Within DFT (r2SCAN), SnGe3O8 in P3221 is found to have a bulk modulus of 33 GPa.

Within DFT (r2SCAN), orthorhombic CaPt4Si2 (calcium platinum silicide) in Pnma is found to have a bulk modulus of 158 GPa.

cubic Ag3P6Si3Sn2 in I-43m was studied in DFT (r2SCAN), where its bulk modulus equals 76 GPa.

Lu24Cu7FeO48 in P-1 was studied in r2SCAN+U, where its bulk modulus equals 167 GPa.

Within r2SCAN+rVV10, orthorhombic InSn2Bi intermetallic in Pmmn is found to have a bulk modulus of 54 GPa.

rhombohedral BiCuP2S6 in R-3 was studied in r2SCAN+rVV10, where its bulk modulus equals 29 GPa.

Within DFT (r2SCAN), Heusler GaNbNi2 in Fm-3m is found to have a bulk modulus of 204 GPa.

tetragonal ZrPt2In7 intermetallic in I4/mmm was studied in DFT (r2SCAN), where its bulk modulus equals 97 GPa.